DFT results

r2SCAN run on NbLiK2O4(001) surface (P21/c, #14) finished: molecular H2 adsorption energy (DFT, r2SCAN) = -0.08 eV